HSE06 gives CdZn4Se5 in I4/mmm (on the lattice of PbZn4Se5) a N(E) within ~0.2 eV of EF of 0.185 states/eV per atom.